VASP (PBEsol, Makov-Payne) run on complex of strontium and an adjacent fourfold-coordinated vacancy in HfO2 with Δμ(O) set to −3 eV finished: thermal ionization energy of the first trapped electron = 1.23 eV, relaxation energy for the first trapped electron = 1.03 eV, correlation energy (U) = 0.552 eV